Computed values

Crystal	Space group	Method	Remark	Energy of mixing ΔE_mix (reference states: Ti3MoCo2 and Ti3NbCo2, both in space group P4/mmm) [meV atom⁻¹]
Ti6NbMoCo4	I4/mmm	WC	doubtful: it includes the strain energy of another functional's geometry	11.82